DFT results

formula	space group	case	theory	result
Bi4Sb2S2Te7	P1	2D form, number of layers: 1	PET-OMat-S+D3(BJ) (machine-learned potential)	E_f -0.16 eV per atom
As2SO	P-1	-	HSE06+D3(BJ)	maximum zone-centre phonon frequency ω_max of the modelled cell 663.7 cm^-1